Crystal	Symmetry	System	Theory	Remark	Result
ordered In₀.₈Ga₀.₂As	R3m, #160	-	PET-OMAD-S (machine-learned potential)	-	volume 27.2 Å³/atom
RuPdAs	F4̄3m, #216	-	PET-OMAD-S (machine-learned potential)	-	shear modulus (Hill average) 62.75 GPa; Young's modulus (Hill average) 169.6 GPa; elastic constant C11 314.6 GPa; elastic constant C12 127.5 GPa; elastic constant C44 47.79 GPa; Poisson's ratio (Hill average) 0.351
ZnVO₃	P1̄, #2	(001) surface plane, 10.0 Å film	HSE	-	ionization potential 6.78 eV
BaRhBiO₆	P312, #149	-	GGA-PBEsol	-	elastic constant C44 30.80 GPa; largest spin moment on one atom 0.904 μB; Poisson's ratio (Hill average) 0.338; longitudinal speed of sound in a polycrystal 4.418 km/s; transverse speed of sound in a polycrystal 2.186 km/s; elastic Debye temperature 289.7 K
VPtGa	I4mm, #107	-	r²SCAN	-	lattice constant a 2.772 Å; lattice constant c 11.04 Å
KLaFe₂O₆	P4/mmm, #123	Co-for-Fe substitution, 1 in 8	r²SCAN	-	lattice constant a 3.831 Å; lattice constant c 7.647 Å; mean distance from the doped site to its 6 nearest neighbours 1.939 Å; change in volume per atom -0.747 %
Y₄Co₄Ga	C2/m, #12	(010) surface plane, 8.0 Å film	r²SCAN	-	surface energy 1.39 J/m2
CaRh₃Sn₂	P6mm, #183	La-for-Ca substitution, 1 in 6	r²SCAN	-	density of states within about 0.4 eV of the Fermi level 0.456 states/eV per atom
Ca₂Ir₄ZnP₃	P4̄m2, #115	neutral Ca self-interstitial, 30-atom cell	r²SCAN+SOC	-	density of states within about 0.4 eV of the Fermi level 0.338 states/eV per atom
BeZn3Se2S2	Cmm2	-	r²SCAN	-	volume 19.7 Å³/atom
Mg₃Ru₂Ga₃	P6̄2m, #189	neutral Ru vacancy, 24-atom cell, from the pure elements	BLYP	doubtful: it includes the strain energy of another functional's geometry	formation energy 0.31 eV
LaZrNi₂Ge₂	P3̄m1, #164	neutral Ni-on-La antisite, 24-atom cell, from the pure elements	optPBE-vdW	doubtful: it includes the strain energy of another functional's geometry	formation energy 3.57 eV
LaYGa₂	P4/mmm, #123	(110) surface plane, 10.2 Å film	optPBE-vdW	doubtful: it includes the strain energy of another functional's geometry	surface energy 1.02 J/m2
alpha-PbO2-type germanium dioxide	-	-	HISS	-	electron effective mass 0.29 m_e
Ga₄NPAs₂	I4̄2m, #121	(100) surface plane, 5.3 Å film	HSE	-	computed smallest direct gap 0.901 eV
potassium tribromide (KBr₃)	R3̄m, #166	(101̄0) surface plane, 10.7 Å film	HSE	-	ionization potential 6.81 eV
BaOsF6	R-3	(11-20) surface, 11.2 Å film	SevenNet-l3i5+D3(BJ) (machine-learned potential)	-	surface energy 0.39 J/m2
Sc₃Pt₇Si₄	P1̄, #2	Nb-for-Sc substitution (16-fold site), 1 in 6	r²SCAN+rVV10+SOC	-	density of states within about 0.4 eV of the Fermi level 0.461 states/eV per atom
Sb₃TeSe	P2/m, #10	-	GGA-PBEsol	-	density of states within about 0.4 eV of the Fermi level 0.478 states/eV per atom
Ti2MoC2Si	P-6m2	neutral Ti-on-Si antisite (next to 6 Mo), 48-atom cell	r²SCAN	-	mean outward shift of the defect site's first shell of neighbours 0.126 Å; largest shift of a host atom 0.150 Å
Hf3ZrCN2	R3m	-	HSE	doubtful: it includes the strain energy of another functional's geometry	formation energy -1.33 eV/atom
LaPd4Al	Cmmm	neutral La vacancy, 36-atom cell	r²SCAN	-	density of states within about 0.4 eV of the Fermi level 0.341 states/eV per atom
Fe₅CoPd₃Pt	Pmm2, #25	-	PET-OMat-S (machine-learned potential)	-	shear modulus (Hill average) 47.99 GPa; Young's modulus (Hill average) 126.8 GPa; highest zone-centre vibration of the computed cell 234.6 cm⁻¹; energy of mixing from Fe5CoPt4 and Fe5CoPd4 in the Pmmm structure -0.072 meV/atom; Poisson's ratio (Hill average) 0.322; longitudinal speed of sound in a polycrystal 4.152 km/s
TaNb₂WSe₈	Imm2, #44	neutral Se vacancy (site 2 of 4), 24-atom cell	vdW-DF	doubtful: the cell's symmetry or starting geometry may have kept it from a lower structure	density of states within about 0.4 eV of the Fermi level 0.440 states/eV per atom